First-principles data

- non-crystalline In–Ga–Zn oxide with [In]:[Ga]:[Zn] = 2:1:1, O atom (of a hydroxyl; neighbours In at 2.24 Å (which has 5 O), In at 2.35 Å (6 O), In at 2.48 Å (4 O); H at 0.968 Å; 0.97 Å from the defect) at interstitial H (charge -1; as a hydroxyl; nearest metals In at 2.7 Å, In at 2.8 Å, In at 2.9 Å, Ga at 2.9 Å and Ga at 2.9 Å): LAK on r²SCAN geometries (remark: such values missed their lab check; a learned potential made the glass; metals trap two of the electrons, and in HSE06 such forms are almost never as stable as charge +1; includes a lasting rearrangement of the glass) ¹⁷O NMR quadrupolar coupling parameter C_Q -6.55 MHz, electric-field-gradient (EFG) asymmetry η 0.60
- Al$_2$SiO$_5$ in non-crystalline form, reaction Si-O + HF → Si-F + H-O of one molecule with one Si-O bond, for a representative 1.7 Å bond between the Si under attack (bound to 4 O) and the leaving-group O (bound to 2 Si and 1 Al, at 92° and 139° to the bond): rev-vdW-DF2 on r²SCAN+rVV10 geometries (remark: the same calculation in r2SCAN+rVV10 missed its lab check on reaction energies; a learned potential made the glass; other bonds change too; the search is unsure in glasses with a metal; includes a lasting rearrangement of the glass) reaction energy ΔE referenced to the isolated molecule and the bare glass, negative if favorable -0.03 eV
- Cu(100), with half a layer of Cl in fourfold hollows (c(2×2)), surface Cu atom (bonded to 2 Cl and 8 Cu; 1.7 Å below the surface's top heavy atom; one of 16 alike): PBEsol ΔSCF on r²SCAN+rVV10 geometries Cu 2p3/2 core-level binding energy (CLBE, Fermi-level reference, aligned to one measured peak) 932.46 eV, binding energy offset of the copper 2p3/2 photoemission peak from the substrate's own peak -0.35 eV
- indium-doped wurtzite GaN (33.3% of cation sites), (0001) film, +1% biaxial strain, Ga$_{32}$In$_{16}$N$_{48}$ SQS cell, homogeneous polarization switching via the h-BN-like structure: r²SCAN+rVV10 mean displacement of the anion sublattice relative to the cation sublattice 1.270 Å, effective charge of an anion over its travel -3.01 e
- baddeleyite-type HfO$_2$, nearest-neighbor C$_{O}$–C$_{O}$ pair, charge +1, spin 1/2, on the O site with 3 Hf at a mean 2.08 Å and the O site with 3 Hf at a mean 2.08 Å, about C1 symmetry, nucleus: C with 1 C at 1.30 Å and 3 Hf at 2.22 to 2.67 Å, part of the defect, 1.3 Å from the atom with the most spin: PBEsol on HSE06 geometries carbon-13 contact hyperfine coupling 9.54 MHz, dipolar ¹³C hyperfine coupling constant T (A∥ = a$_{iso}$ + 2T) 21.6 MHz, N↑ − N↓ in the atom's Voronoi cell 0.243 electrons
- InGaZnO4 (R3m) with Zr on 25% of the Ga sites (3.1×10²¹ cm⁻³), crystal with Ga and Zn in separate layers, periodic array of neutral dopants, at the undoped r2SCAN lattice, no spin-orbit coupling: LAK on r²SCAN geometries (remark: the same calculation in HSE06 missed its lab check) calculated E$_g$(charged) − E$_g$(neutral) for the undoped host with as many extra electrons in jellium 0.034 eV, increase in the optical gap ΔE$_g$,opt (undoped host, equal electron density in jellium) 2.003 eV, optical effective mass for the same electron doping modelled by a uniform neutralising background instead of dopants 0.644 m_e, Drude plasma frequency of the pristine host with the same electron concentration and a uniform compensating background 2.56 eV
- gas-phase reaction Ru(Me-amd)2(CO)2 → RuH(Me-amd)(CO)2 + CH3NC(CH3)NCH2, Me-amd: N,N'-dimethylacetamidinate: r²SCAN+rVV10//PBE0-D3(BJ) (remark: the same calculation in ωB97M-V missed its lab check on main-group barriers; the saddle lies below the separated products; a bond opens before this saddle, over an unknown barrier) activation enthalpy of an individual reaction step at 298 K 114.7 kJ mol⁻¹
- non-crystalline In–Ga–Zn oxide with [In]:[Ga]:[Zn] = 10:1:1, O atom (bonded to 3 In and 1 Ga; 3.91 Å from the defect) at interstitial H (charge -1; as H on metal; nearest metals In at 1.8 Å, In at 2.1 Å, In at 2.9 Å, In at 2.9 Å and In at 3.2 Å): r²SCAN (remark: not checked against measurements; a learned potential made the glass; usually not the lowest form at this charge; without the cell's charged background, about 0.2 eV higher per unit of positive charge; with the core hole its sign may differ) O 1s binding energy shift in the initial-state approximation, relative to the O mean in the pristine film -0.51 eV, initial-state oxygen 1s core-electron binding energy minus that of the same atom without the defect -0.12 eV
- gaseous Cu(acac)(NCMe)⁺, cation of: (acetonitrile)(acetylacetonato)copper: ωB97M-V//ωB97X-D3(BJ) ground-state 2S + 1 value 2
- gas-phase dissociation α-terpinene → C7H9 (SMILES CC1=CC=[C]CC1) + iPr, parent molecule: 1-isopropyl-4-methyl-1,3-cyclohexadiene: ωB97M-V//ωB97X-D3(BJ) (remark: not checked against measurements) bond dissociation energy at 0 K 4.26 eV
- amorphous In-Ga-Zn oxide (In:Ga:Zn = 5:1:6), O atom (neighbours Zn at 2.00 Å (which has 4 O), In at 2.11 Å (5 O), In at 2.17 Å (5 O), In at 2.26 Å (4 O); 2.55 Å from the defect) at an O vacancy holding one H (charge 0; as H on metal; the missing O was bonded to 2 In and 2 Zn; nearest metals In at 1.8 Å, In at 2.0 Å, In at 2.5 Å, Zn at 2.5 Å and Zn at 2.8 Å): r²SCAN (remark: not checked against measurements; a learned potential made the glass; it may ionize in a larger cell; this form is never the stable one in HSE06) ¹⁷O isotropic hyperfine coupling constant -39.1 MHz, principal ¹⁷O HFCC (smallest in magnitude) -30.4 MHz, ¹⁷O hyperfine principal value (intermediate in magnitude) -30.8 MHz, largest-magnitude principal value of the ¹⁷O hyperfine tensor -56.1 MHz
- face-centered cubic Au: PBEsol + Boltzmann transport electron mean free path at 295 K, ρλ/ρ$_{ph}$ 35.6 nm, λ$_e$ (current-weighted, T = 295 K) 36.8 nm
- TaSi2 (P6222), dissolved Ge, rich limits set by the pure elements or spontaneous vacancies, ignoring other compounds: PBEsol on r²SCAN geometries (remark: not checked against measurements) equilibrium interstitial diffusion activation energy Q in the Ta-rich limit, measured from its lowest-energy site 5.74 eV, equilibrium interstitial diffusion activation energy Q in the Si-rich limit, measured from its lowest-energy site 4.87 eV
- gas-phase dissociative electron attachment e⁻ + Sn(iPr) → Sn + iPr⁻: CCSD(T)//ωB97X-D3(BJ) (remark: not checked against measurements; an atom's spin-orbit lowering may be too small) thermochemical threshold E$_{th}$(0 K) 2.11 eV
- second transition state in the aqueous cleavage of the Si-O bond of Si(OH)-O at a bridgehead of the cage Si(OSiH2O)3SiH (a cluster model of SiO2) by HF2⁻, 3 further explicit waters, etchant at 1 mol/L, associative path; at this point: Si-O breaks and H transfer: B3LYP-D4/C-PCM Si–O(leaving group) distance 1.997 Å, magnitude of the imaginary wavenumber 111 cm-1
- rhombohedral BaO$_3$Ti, point defect F$_{i}$, under the most favourable growth conditions for the dopant, Δμ_F = -3.37 eV relative to the elemental phase: r²SCAN with HSE06 band edges (remark: a lower state may be missing; the guest may have taken a host atom's site; not checked against measurements) formation energy at the VBM for charge state +2 -0.01 eV